{"compound": "trigonal Ca3SSi", "space_group": "No. 156", "method": "DFT-PBEsol", "volume [Å³ per atom]": 27.4}
{"compound": "rhombohedral MgO3Si", "space_group": "No. 155", "system": "+1.2% uniaxial deformation along [1-100]", "method": "DFT-PBE", "computed smallest direct gap [eV]": 4.983, "measured": "unstrained MgO3Si (enstatite, Pbca): band gap 8.8 eV (300 K, normal-incidence specular reflectance)"}
{"compound": "WGeO4", "space_group": "Pnna", "system": "+0.5% biaxial strain in the (010) plane", "method": "DFT-PBE", "volume [Å³ per atom]": 13.8}
{"compound": "trigonal HfS3TaTe", "space_group": "No. 156", "system": "under 0.5 GPa pressure", "method": "DFT-PBEsol", "density of states within about 0.2 eV of the Fermi level [states/eV per atom]": 0.527}
{"compound": "trigonal C5NbSi4", "space_group": "No. 156", "method": "GFN1-xTB (tight binding)", "remark": "doubtful: the cell is unstable against strain in DFT", "bulk modulus [GPa]": 177}
{"compound": "monoclinic ordered Ge0.1875Si0.8125", "space_group": "No. 8", "method": "DFT-r2SCAN", "hole mass (harmonic mean over directions) [m_e]": 0.195}
{"compound": "ThCr2Si2", "space_group": "I4/mmm", "system": "+3% biaxial strain in the (001) plane", "method": "DFT-PBEsol", "volume [Å³ per atom]": 17.3}
{"compound": "Mo2Ti2Si3Ge", "space_group": "Pm", "system": "-0.5% biaxial strain in the (001) plane", "method": "PET-OMAD-S (machine-learned potential)", "energy relative to the unstrained cell [meV/atom]": 0.216, "mean in-plane stress, positive in tension [GPa]": -0.471}
{"compound": "trigonal CCrN2Ti2", "space_group": "No. 164", "system": "-2.25% (11-20) biaxial strain", "method": "DFT (LDA)", "density of states within about 0.2 eV of the Fermi level [states/eV per atom]": 0.299, "spin polarisation near the Fermi level [%]": -18.66, "largest spin moment on one atom [μB]": 2.260}
{"compound": "orthorhombic Al2AsInSb2", "space_group": "No. 44", "method": "DFT-PBE", "volume [Å³ per atom]": 29.6}
{"compound": "rhombohedral B3In3Sc", "space_group": "No. 160", "method": "PET-OMat-S (machine-learned potential)", "shear modulus (Hill average) [GPa]": 39.60, "Young's modulus (Hill average) [GPa]": 96.66, "elastic constant C11 [GPa]": 123.4, "elastic constant C12 [GPa]": 18.53, "elastic constant C13 [GPa]": 25.20, "elastic constant C33 [GPa]": 134.9}
{"compound": "monoclinic ordered Sn0.5Si0.5O2", "space_group": "No. 3", "method": "MACE-MPA-0+D3(BJ) (machine-learned potential)", "volume [Å³ per atom]": 14.0}
{"compound": "monoclinic Cd3MgO8Zn4", "space_group": "No. 6", "system": "+2.25% uniaxial deformation along [001]", "method": "B3LYP", "computed band gap [eV]": 2.15}
{"compound": "rock-salt AsIn", "method": "PET-OMat-S (machine-learned potential)", "formation energy [eV per atom]": -0.03, "measured": "AsIn (F-43m): formation enthalpy -58.6 kJ/mol (298 K)"}
{"compound": "monoclinic Cd2Cl3P3Ti2", "space_group": "No. 12", "method": "PET-OMat-S+D3(BJ) (machine-learned potential)", "remark": "without LO-TO splitting", "highest zone-center phonon [cm⁻¹]": 369}
{"compound": "InPbS2", "space_group": "P4/mmm", "method": "revPBE+D3(BJ)", "density of states within about 0.2 eV of the Fermi level [states/eV per atom]": 0.291, "mean Fermi velocity [10⁵ m/s]": 6.263}